Simulation summary

| formula | symmetry | case | functional | EA [eV] |
|---|---|---|---|---|
| SrMgSn | Pnma | (100) surface plane, t_film = 8.1 Å | r2SCAN+rVV10 | 4.13 |